First-principles data

We ran EAM (force field) on Ni2AuCu8 (C2/m) (remark: without LO-TO splitting) and found that its maximum zone-center phonon frequency (no LO-TO splitting) is 261 cm-1.
We ran MACE-MPA-0 (machine-learned potential) on tetragonal Al1 Cu1 Ga2 Sr1 (I-4m2, No. 119) (remark: without LO-TO splitting) and found that its maximum zone-center phonon frequency (no LO-TO splitting) is 249 cm-1.
When rhombohedral Ag1 Co2 Ir1 (R-3m, No. 166) is calculated with PET-OMat-S (machine-learned potential) (remark: without LO-TO splitting), the maximum zone-center phonon frequency (no LO-TO splitting) is 266 cm-1.
We ran DFT-PBEsol on Ni2SnSb (Pbcm) (remark: without LO-TO splitting) and found that its maximum zone-center phonon frequency (no LO-TO splitting) is 283 cm-1.
When monoclinic Be1 Cd2 Mg1 Te4 (Cm, No. 8) is calculated with PET-OMat-S (machine-learned potential) (remark: without LO-TO splitting), the maximum zone-center phonon frequency (no LO-TO splitting) is 420 cm-1.
When tetragonal Ti1 W8 (I4/mmm, No. 139) is calculated with PET-OMAD-S (machine-learned potential) (remark: without LO-TO splitting), the maximum zone-center phonon frequency (no LO-TO splitting) is 273 cm-1.
When CsInBr3 (R-3) is calculated with DFT-PBEsol (remark: without LO-TO splitting), the maximum zone-center phonon frequency (no LO-TO splitting) is 156 cm-1.
When monoclinic Mg1 Na1 O2 Rb1 (C2/c, No. 15) is calculated with DFT-PBEsol (remark: without LO-TO splitting), the maximum zone-center phonon frequency (no LO-TO splitting) is 556 cm-1.